Calculated properties

* Li3Au2Sn2 (P-4m2): r2SCAN volume 18.8 Å^3/atom